Task: estimate the DFT (LDA) result for anatase TiO2:Zr (4 Zr_Ti per 8 f.u.) (space group P21, single quasi-random configuration, referred to ideal anatase axes with a ≤ b, one domain at 0 K, cell clamped at its stress-free size and shape) (remark: the same calculation in r2SCAN+rVV10 missed its lab check; functionals disagree on how polar it is).
Answer: lowest principal static k-value 17.7, middle principal value of the diagonalised static permittivity tensor 89.6 and largest principal static dielectric constant 96.8

Q: What does rev-vdW-DF2 give for an ordered monolayer of the carboxylic acid C5H10O2 (R-COOH → RCOO* + H*, R = butyl, H* on a surface anion) on α-Al2O3 (surface orientation (0001), no adsorbates) (coverage 5.11 molecules nm⁻², 1 per surface cell) (remark: this kind of calculation missed its lab check)?
A: The molecular layer thickness, taken as the vertical distance from the uncoated surface's top atom to the layer's top atom, H not counted is 7.4 Å.

Q: What does DFT (r2SCAN) give for Cl on O's site in amorphous In-Zn oxide (In:Zn = 1:2) (at an O site originally bonded to Zn at 2.02 Å, In at 2.09 Å, In at 2.13 Å, Zn at 2.22 Å, Fermi level at the conduction band minimum, against ½Cl2 and ½O2) (remark: a learned potential made the glass; not checked against measurements; one site in one model; may include the glass's own relaxation)?
A: The energy of formation for charge state +1 is 1.30 eV.

Task: estimate the B2GP-PLYP-D3(BJ)//ωB97X-D3(BJ) result for the gas-phase ion-pair dissociation e⁻ + IrO2Cl2 → IrO2Cl⁺ + Cl⁻ + e⁻ (remark: not checked against measurements; spin-contaminated).
Answer: Eth (thermochemical, 0 K) 8.23 eV

Q: What does DFT (r2SCAN) give for In-doped wurtzite Al0.83Sc0.17N with In on 16.7% of cation sites (fully relaxed Al32Sc8In8N48 supercell, one special quasi-random structure) (remark: the same calculation in r2SCAN+rVV10 missed its lab check)?
A: The ε∞,⊥ is 4.96 and the high-frequency relative permittivity ε∞ along c is 5.17.

Q: What does HSE06-D3(BJ)//r2SCAN+rVV10 give for the etch step (*Ge)3GeCl + H2O(g) → (*Ge)3Ge(OH) + HCl(g) (H2O replacing Cl) on Cl-covered Ge(111) with one adatom bound to each topmost Ge (simulation box with 1.25 nm² in-plane area) (remark: not checked against measurements)?
A: The E_ads of the reactant (negative if bound) is -0.12 eV, the overall reaction energy (isolated reactants to isolated products) is 0.62 eV, the reaction energy from separated reactants to adsorbed products is 0.34 eV and the desorption energy E_des of the volatile product is 0.28 eV.

Q: What does RPBE give for off-center Cl on the Ni site in nickel monosilicide (space group Pnma) (remark: not checked against measurements; a host atom left its site as it relaxed)?
A: The formation energy above that of the most favorable Cl site, at the Ni-rich extreme where the formation energy of a native defect falls to zero is 3.33 eV, the formation energy above that of the most favorable Cl site, at the Si-rich extreme where the formation energy of a native defect falls to zero is 0.00 eV and the relative formation energy of Cl (most stable site = 0) at chemical potentials midway between the two limits is 1.46 eV.

Q: What does r2SCAN+rVV10 give for the reaction Si-CH3 + HCl → Si-Cl + CH4 of one molecule with one Si-CH3 bond in porous carbon-doped oxide (SiCOH) with a methyl-to-silicon ratio of 2:3 (Si27C18O45H54 supercell) (at one 1.84 Å bond picked for a low product, with the attacked Si bonded to 3 O and 1 C, and the leaving C to 3 H and 1 Si at angles of 110°, 111° and 111° to the bond, in the product) (remark: the glass is a bond-switching model)?
A: The Si–Cl_mol distance at the attacked Si is 2.05 Å.